Simulation summary

With r2SCAN+rVV10, we obtain for TiVS₂Se₂ in P3̄m1 a lowest optical phonon at the zone centre (negative if imaginary) of 34.69 cm⁻¹.
Calculations on La₂RhIn₄Ge₂ in I4/mmm with PBEsol yield a lowest optical phonon at the zone centre (negative if imaginary) of 55.87 cm⁻¹.